{"formula": "Ta2CN", "sg": "R-3m", "xc": "DFT-PBE", "calculated band gap [eV]": 0.00}
{"formula": "CuCaCsC4", "sg": "I-4m2, no. 119", "xc": "DFT (r2SCAN)", "atomic volume [Å³ per atom]": 24.7}
{"formula": "LiTmF4", "sg": "I41/a", "xc": "DFT (r2SCAN)", "theoretical density [g/cm3]": 6.12, "E_compound − E_competing phases [meV per atom]": -21}
{"formula": "RuMnBiO6", "sg": "P-31c, no. 163", "xc": "DFT (r2SCAN)", "theoretical density [g/cm3]": 6.99, "atomisation energy per atom [eV per atom]": 4.70}
{"formula": "Al5Pt8Pd2Sc5", "sg": "I4/m, no. 87", "xc": "DFT-PBE", "bulk modulus [GPa]": 142}
{"formula": "TlBCl4", "sg": "P-1, no. 2", "case": "compare: structure", "xc": "RPBE against the same structure", "RPBE energy relative to the lower-energy structure reported for its trial [meV per atom]": 11}
{"formula": "Fe2OF4", "sg": "I4/mmm, no. 139", "xc": "r²SCAN+U", "atomic volume [Å³ per atom]": 18.2}
{"formula": "rutile-type vanadium(II) fluoride", "xc": "r²SCAN+U+rVV10", "transport spin polarization for the optimal current direction [%]": 0.0, "maximum altermagnetic spin splitting [eV]": 0.00, "average altermagnetic (AM) splitting of opposite-spin bands [eV]": 0.000, "energy of the lowest non-altermagnetic order relative to the lowest altermagnetic order [meV per magnetic atom]": -3.9}